Crystal & Symmetry & Case & Functional & Result \\
\hline
ScZnTlC2 & P-4m2 & - & SevenNet-0 (machine-learned potential) & formation energy from the elements 0.65 eV atom⁻¹ \\
NiTeSe & P3m1, No. 156 & ε_[0001] = +2%, uniaxial & DFT (PBE) & mean density of states in a window of roughly ±0.2 eV centred on EF 0.527 states/eV per atom; average band velocity magnitude at EF 4.940 10⁵ m/s; E_strain 1.442 meV atom⁻¹; uniaxial stress σ (positive in tension) 0.913 GPa \\